Simulation summary

compound & symmetry & functional & remark & result \\
\hline
ordered Mg0.25Zn0.75WO4 & P2 & DFT-r2SCAN & - & elastic constant (C46) -20.3 GPa \\
CaYSe2 & P4/mmm & DFT-r2SCAN & - & elastic constant (C11) 121 GPa; elastic constant (C12) 65.0 GPa; elastic constant (C13) 19.7 GPa; elastic constant (C33) 164 GPa; elastic constant (C44) 31.3 GPa; elastic constant (C66) 72.9 GPa \\
CrV5O12 & C2 & r²SCAN+U & - & elastic constant (C11) 133 GPa; elastic constant (C12) 75.4 GPa; elastic constant (C13) 40.7 GPa; elastic constant (C22) 149 GPa; elastic constant (C23) 45.9 GPa; elastic constant (C33) 120 GPa \\
Sr2IrPtGa4 & Amm2 & DFT-r2SCAN & - & elastic constant (C44) 20.1 GPa; elastic constant (C55) 28.4 GPa; elastic constant (C66) 56.7 GPa \\
MoAs2S & C2/m & DFT-r2SCAN & - & elastic constant (C11) 114 GPa; elastic constant (C12) 27.4 GPa; elastic constant (C13) 28.4 GPa; elastic constant (C22) 154 GPa; elastic constant (C23) 52.0 GPa; elastic constant (C33) 153 GPa \\
Ca2Bi2O2Se3 & C2/m & DFT-r2SCAN & elastically unstable & elastic constant (C46) -12.0 GPa \\
NiPt3 & C2/m & DFT-r2SCAN & - & elastic constant (C11) 370 GPa; elastic constant (C12) 161 GPa; elastic constant (C13) 188 GPa; elastic constant (C22) 406 GPa; elastic constant (C23) 190 GPa; elastic constant (C33) 342 GPa \\
Mn3RhAs4 & P2/m & DFT-r2SCAN & - & elastic constant (C46) 7.1 GPa \\